Computed values

| crystal | space group | system | theory | remark | result |
|---|---|---|---|---|---|
| Sc4GeTe3 | Pm-3m | spin-orbit: if heavy | Eliashberg theory (on r²SCAN's linear response, with PBEsol's spin-orbit correction) | - | superconducting temperature by isotropic Eliashberg theory 0.1 K; superconducting temperature by anisotropic Eliashberg theory in r2SCAN, with any correction for spin-orbit coupling 0.2 K; electron-phonon coupling λ 0.36; logarithmic mean energy of the phonons that couple in r2SCAN, with any correction for spin-orbit coupling 15.4 meV; Sommerfeld coefficient γ in r2SCAN, with any correction for spin-orbit coupling 10.78 mJ/(mol K²); London penetration depth without defects in r2SCAN, with any correction for spin-orbit coupling 58 nm |
| alpha-CoV2O6 | C2/m | - | Boltzmann equation in r²SCAN+U | without scattering by spins | ratio of the best direction's lattice thermal conductivity to the worst's at 300 K by the Boltzmann equation in r2SCAN+U 2.56; lattice thermal conductivity in its worst direction at 300 K by the Boltzmann equation in r2SCAN+U 2.63 W/(m K); mean lattice thermal conductivity at 300 K by the Boltzmann equation in r2SCAN+U 4.65 W/(m K); mean lattice thermal conductivity in r2SCAN+U at 300 K in grains of 50 nm 3.6 W/(m K) |
| CaY2Te4 | P2/m | - | r²SCAN+rVV10 | - | shear modulus 25 GPa; Young's modulus 60 GPa |
| Sc4V2O9 | P-3c1 | - | r²SCAN+U | - | density 4.21 g/cm³; energy above competing phases 48 meV/atom |
| Na4CuO3 | Cc | - | r²SCAN+U | - | bulk modulus 52 GPa |
| Ba2AuInO4 | P4/mmm | - | r²SCAN | - | formation energy -2.07 eV per atom |
| HfMn6GaSn5 | P-6m2 | - | r²SCAN | - | shear modulus 55 GPa; Young's modulus 130 GPa |
| BaTaO3 | Pm-3m | - | r²SCAN | - | magnetic moment 0.00 μB per atom |
| Sc4MgIn3 | Pmma | - | r²SCAN | - | density 5.09 g/cm³; energy above competing phases 25 meV/atom; cohesive energy 3.57 eV/atom; states at Fermi level 0.49 per eV per atom |
| Sc6Co2In | Immm | - | r²SCAN | - | density 4.56 g/cm³; energy above competing phases 18 meV/atom; cohesive energy 4.28 eV/atom; states at Fermi level 0.75 per eV per atom |
| ordered Mg0.5Hg0.5Te(1 0 0) slab | I-42d | - | r²SCAN+rVV10 | - | surface energy 0.37 J/m² |
| Mg2TeO5 | C2/c | - | r²SCAN | - | shear modulus 75 GPa; Young's modulus 190 GPa |
| Ra5Nb4O15 | P-3m1 | - | r²SCAN | - | density 7.97 g/cm³; energy above competing phases -25 meV/atom; cohesive energy 6.28 eV/atom |
| Ba2Ni3N2 | Aea2 | - | r²SCAN | - | root-mean-square Fermi velocity 3.08 10⁵ m/s; plasma frequency along a 1.22 eV; plasma frequency along b 0.65 eV; plasma frequency along c 3.43 eV |
| Mg2Ga2SeS4 | P-3m1 | - | HSE06+D3 | - | volume 19.9 Å³ per atom |
| Cs2Ag2HfS4 | C222 | - | r²SCAN+rVV10 | - | shear modulus 16 GPa; Young's modulus 40 GPa |
| Ti3VC4 | Cmmm | - | r²SCAN | - | magnetic moment 0.00 μB per atom |
| inverse trirutile Cr2WO6 | - | temperature: 300 | Boltzmann equation in the hybrid HSE06 | without scattering by spins | mean lattice thermal conductivity at 300 K by the Boltzmann equation in HSE06 24.93 W/(m K); lattice thermal conductivity in its worst direction at 300 K by the Boltzmann equation in HSE06 24.59 W/(m K); ratio of the best direction's lattice thermal conductivity to the worst's at 300 K by the Boltzmann equation in HSE06 1.04 |
| Sc6Ni16Ge7 | Fm-3m | - | r²SCAN | the magnetic order is undecided | magnetic moment 0.03 μB per atom |
| pyrochlore Ca2Ta2O7 | - | - | Boltzmann equation in the hybrid HSE06 | - | share of the lattice thermal conductivity that is tunnelling between modes at 300 K by the Boltzmann equation in HSE06 22.00 %; ratio of the best direction's lattice thermal conductivity to the worst's at 300 K by the Boltzmann equation in HSE06 1.00; lattice thermal conductivity in its worst direction at 300 K by the Boltzmann equation in HSE06 3.02 W/(m K); mean width of the phonons, as a share of their frequency, in HSE06 at 300 K 3.8 %; mean lattice thermal conductivity in HSE06 at 300 K 3.02 W/(m K) |
| CsScW2O8 | P-3m1 | - | HSE | - | theoretical band gap 5.79 eV |
| SrSi6N8 | Imm2 | - | r²SCAN | - | electronic permittivity 4.29; lowest optical vibration 84 cm⁻¹; highest vibration at Γ, with the longitudinal shift 1177 cm⁻¹; polar coupling factor 1/ε∞ − 1/ε0 0.1548 |
| RbAu3Se2 | P-3m1 | - | rev-vdW-DF2 | - | density 8.13 g/cm³; energy above competing phases 5 meV/atom |
| magnesite (MgCO3) | - | - | HSE | - | theoretical band gap 7.18 eV |